First-principles data

SevenNet-0 (machine-learned potential) predicts that MoNi7 (Fm-3m) has a polycrystalline shear modulus in the Voigt-Reuss-Hill approximation of 64.27 GPa, a Hill Young's modulus EH of 175.0 GPa, an elastic stiffness constant C11 of 257.2 GPa, an elastic stiffness constant C12 of 186.9 GPa, an elastic stiffness constant C44 of 96.19 GPa and a Poisson's ratio from the Hill-averaged bulk and shear moduli of 0.361.
HISS gives Bi3S4 (R-3m) (+0.8% biaxial strain in the (0001) plane) an electronic density of states near the Fermi level (within about 0.2 eV) of 0.293 states/eV per atom.
HSE06+D3(BJ) gives Au2N2C2SO (Pm) (lattice fixed to that of Ag2N2C2SO) a computed band-gap energy of 2.8 eV.
MS2 predicts that Ir7Hg (Fm-3m) (-1.5% biaxial strain in the (111) plane, other dimensions held) has a computed band-gap energy of 0.0 eV.